Computed values

purpurite (manganese(III) phosphate)
functional: r²SCAN+U
mean on site force constant (Mn): 315 N/m
mean on site force constant (P): 954 N/m
mean on site force constant (O): 346 N/m

orthorhombic As2GeK2 [Ibam, No. 72]
functional: r²SCAN+rVV10
mean on site force constant (K): 27 N/m
mean on site force constant (Ge): 178 N/m
mean on site force constant (As): 104 N/m

monoclinic AgGaSTe [Cc, No. 9]
functional: r²SCAN+rVV10
mean on site force constant (Ag): 50 N/m
mean on site force constant (Ga): 148 N/m
mean on site force constant (Te): 126 N/m
mean on site force constant (S): 138 N/m

TlCoPaS3 [Cmcm]
functional: r²SCAN
mean on site force constant (Tl): 18 N/m
mean on site force constant (Co): 108 N/m
mean on site force constant (Pa): 198 N/m
mean on site force constant (S): 108 N/m

orthorhombic CsS4SiTm [P212121, No. 19]
functional: r²SCAN+rVV10
mean on site force constant (Cs): 30 N/m
mean on site force constant (Tm): 127 N/m
mean on site force constant (Si): 328 N/m
mean on site force constant (S): 146 N/m

Mn6Ni16Si7 G-phase
functional: r²SCAN
mean on site force constant (Mn): 88 N/m
mean on site force constant (Ni): 176 N/m
mean on site force constant (Si): 202 N/m

hexagonal MnNb3S6 [P6322, No. 182]
functional: r²SCAN
mean on site force constant (Mn): 79 N/m
mean on site force constant (Nb): 278 N/m
mean on site force constant (S): 175 N/m

monoclinic Ni(NO3)2·2H2O [P21/c, No. 14]
functional: r²SCAN+U+rVV10
mean on site force constant (Ni): 215 N/m
mean on site force constant (N): 942 N/m
mean on site force constant (H): 280 N/m
mean on site force constant (O): 450 N/m

orthorhombic NbO(PO4) (niobium oxyphosphate) [Pna21, No. 33]
functional: r²SCAN
mean on site force constant (Nb): 521 N/m
mean on site force constant (P): 983 N/m
mean on site force constant (O): 329 N/m

tetragonal Cl2Tl [I41/a, No. 88]
functional: r²SCAN+rVV10
mean on site force constant (Tl): 92 N/m
mean on site force constant (Cl): 59 N/m

monoclinic KNdW2O8 (potassium neodymium tungstate) [C2/m, No. 12]
functional: r²SCAN
mean on site force constant (K): 48 N/m
mean on site force constant (Nd): 187 N/m
mean on site force constant (W): 806 N/m
mean on site force constant (O): 254 N/m

monoclinic FFeNbO3 [P21/m, No. 11]
functional: r²SCAN+U
mean on site force constant (Fe): 143 N/m
mean on site force constant (Nb): 606 N/m
mean on site force constant (O): 238 N/m
mean on site force constant (F): 97 N/m

CsMnF4·2H2O [C2/c]
functional: r²SCAN+U
mean on site force constant (Cs): 33 N/m
mean on site force constant (Mn): 412 N/m
mean on site force constant (O): 560 N/m
mean on site force constant (H): 261 N/m
mean on site force constant (F): 110 N/m

orthorhombic ordered Hg0.25Cd0.75S [Pmn21, No. 31]
functional: r²SCAN+rVV10
mean on site force constant (Hg): 71 N/m
mean on site force constant (Cd): 97 N/m
mean on site force constant (S): 125 N/m

trigonal CrIrLaO6 [P-31c, No. 163]
functional: r²SCAN+U
mean on site force constant (La): 117 N/m
mean on site force constant (Cr): 329 N/m
mean on site force constant (Ir): 718 N/m
mean on site force constant (O): 200 N/m

orthorhombic Ba2N2Si [Cmce, No. 64]
functional: r²SCAN
mean on site force constant (Ba): 77 N/m
mean on site force constant (Si): 299 N/m
mean on site force constant (N): 166 N/m

Zn2BeO3 [Imm2]
functional: r²SCAN
mean on site force constant (Zn): 194 N/m
mean on site force constant (Be): 209 N/m
mean on site force constant (O): 241 N/m

monoclinic Au2CaO16S4 [C2/m, No. 12]
functional: r²SCAN
mean on site force constant (Ca): 77 N/m
mean on site force constant (Au): 474 N/m
mean on site force constant (S): 1194 N/m
mean on site force constant (O): 379 N/m

orthorhombic perovskite calcium hafnium sulfide
functional: r²SCAN
mean on site force constant (Ca): 69 N/m
mean on site force constant (Hf): 175 N/m
mean on site force constant (S): 116 N/m

monoclinic BaNpO8P2 [C2/c, No. 15]
functional: r²SCAN
mean on site force constant (Ba): 65 N/m
mean on site force constant (Np): 308 N/m
mean on site force constant (P): 989 N/m
mean on site force constant (O): 322 N/m

rhombohedral Mn2(SO4)3 (manganese(III) sulfate) [R-3, No. 148]
functional: r²SCAN+U
mean on site force constant (Mn): 286 N/m
mean on site force constant (S): 1162 N/m
mean on site force constant (O): 362 N/m

tetragonal As3Cd4Cs [P4/mmm, No. 123]
functional: r²SCAN+rVV10
mean on site force constant (Cs): 21 N/m
mean on site force constant (Cd): 67 N/m
mean on site force constant (As): 91 N/m

monoclinic CoMgO12P4 [C2/c, No. 15]
functional: r²SCAN+U
mean on site force constant (Mg): 156 N/m
mean on site force constant (Co): 186 N/m
mean on site force constant (P): 1044 N/m
mean on site force constant (O): 401 N/m

orthorhombic S2Sc2Te [Immm, No. 71]
functional: r²SCAN+rVV10
mean on site force constant (Sc): 123 N/m
mean on site force constant (Te): 90 N/m
mean on site force constant (S): 123 N/m